Calculated properties

monoclinic HfO2 in P21/c, N on O's site next to Zr on Hf's site, charge +2, spin 1/2, on the O site with 3 Hf at a mean 2.08 Å, about C1 symmetry, nucleus: Hf with 6 O at 2.05 to 2.23 Å and 1 N at 2.24 Å, 2.24 Å from the atom with the most spin | PBEsol on HSE06 geometries | atomic spin population (Voronoi partitioning) -0.003 electrons
RuSi in Pm$\bar{3}$m, I trapped at a vacancy of Si, I coordinated by 8 Ru and 6 Si, vacancy formation energy included, I referenced to I2 gas and removed Si to elemental Si | PBEsol on rescaled r2SCAN geometries (remark: not checked against measurements) | heat of solution without zero-point correction 5.65 eV | solution energy E$_{sol}$ with r²SCAN ZPE 5.68 eV
ordered Hf$_{0.5}$Zr$_{0.5}$O$_2$ in Pc, substitutional La impurity at the Hf site neighboring a substitutional Si impurity at the Hf site, polar orthorhombic phase, Hf and Zr in alternate (001) planes, charge 0, spin 1/2, about C1 symmetry, nucleus: Zr with 7 O at 2.05 to 2.26 Å, 2.26 Å from the atom with the most spin | HSE06 hybrid DFT (remark: a lower, rearranged state exists; the isotropic part is numerically unsure by about 3 MHz; the isotropic part lacks core polarization) | ⁹¹Zr hyperfine interaction tensor eigenvalue closest to zero 10.9 MHz | intermediate-magnitude principal value of the ⁹¹Zr hyperfine tensor 11.6 MHz | ⁹¹Zr hyperfine interaction tensor eigenvalue of greatest magnitude 12.6 MHz
gaseous NEt3, name: triethylamine | binary-encounter-Bethe (BEB) theory on G0W0 levels//ωB97X-D3(BJ) (remark: not checked against measurements) | incident electron energy at maximum ionization cross section 74 eV
an As dangling bond (backed by two Ga) near the interface of Al2O3 on As-terminated GaAs(001), 0.7 Å into the GaAs from interface 1, the upper As-terminated (001) face of GaAs against Al2O3, total charge 0, reaction: among the atoms of As-H + H2O, a step that breaks As-H and O-H and forms As-As, Al-O and H-H | r2SCAN meta-GGA (remark: one path at one site in one model; a more direct path may be much lower; not checked against measurements) | transition-state energy relative to the isolated neutral passivated site and gas-phase H$_2$O -0.12 eV
regular C-C bond with an added S atom near the SiO$_2$/polar-face 4H-SiC interface (model 4), 4H-SiC(0001) Si-face/SiO$_2$, interface no. 1, 1.1 Å on the semiconductor side | HSE06 hybrid DFT (remark: one site in one model; one charge is only metastable; this method missed its lab check) | thermodynamic transition level ε(-1/-2) relative to the 4H-SiC valence band maximum 3.56 eV
AlSb (F-43m) with Be replacing 3.12% of the Al atoms (5.4×10²⁰ cm⁻³), neutral dopants in a periodic supercell, lattice constants fixed at the undoped r2SCAN+rVV10 values, without SOC | r2SCAN meta-GGA (remark: not checked against measurements) | energy of the L-point electron valley measured from the conduction-band edge, without doping 0.229 eV | Δ(E$_L$ − E$_c$) of the L conduction valley on doping -0.006 eV | Γ-valley energy relative to the conduction band minimum in the undoped host 0.626 eV | Γ-valley energy relative to the conduction band edge (doped minus undoped) -0.010 eV
an α-In2Se3-type monolayer of Ga2Se3, at -1% biaxial strain, in a form with both metals fourfold, on the polar form's lattice | DFT-LDA (remark: not checked against measurements; the gap closes away from the polar form, so it's sensitive to the k-mesh) | energy difference ΔE with respect to the polar phase 103.12 meV per 5-atom cell
diamond cubic Si in Fd-3m, In on Si's site next to interstitial Ni, charge 0, spin 1/2, about Cs symmetry, nucleus: In with 4 Si at 2.48 to 2.68 Å and 1 Ni at 2.53 Å, part of the defect, 2.53 Å from the atom with the most spin | DD-PBE0 on HSE06 geometries | atomic spin population (Voronoi partitioning) 0.101 electrons
an O vacancy in amorphous In-Al oxide (In:Al = 2:1), mean over sites, Fermi level at the conduction band minimum, against ½O2 | r2SCAN meta-GGA (remark: a learned potential made the glass; not checked against measurements) | formation energy at charge +2 3.04 eV
amorphous oxide of In and Ga in the atomic ratio 1:5, Ga atom (bonded to 5 O at 1.86 to 2.06 Å), quenched structure 6, no defects | LAK on r2SCAN geometries (remark: such values missed their lab check; a learned potential made the glass) | nuclear quadrupole coupling constant C_Q of ⁷¹Ga 10.7 MHz
GaAs in F$\bar{4}$3m, B on Ga's site at the Ga core of the 90° Shockley partial, Burgers vector 1/6⟨112⟩, line along ⟨110⟩, glide plane (111), core structure: glide set, with the double-period reconstruction, one defect per 16.0 Å of line | r2SCAN meta-GGA (remark: this method missed its lab check in Si) | dislocation binding energy for a Fermi level 0.21 eV above the valence band maximum, positive if attractive 0.50 eV | dislocation binding energy for a Fermi level 0.82 eV above the valence band maximum, positive if attractive 0.46 eV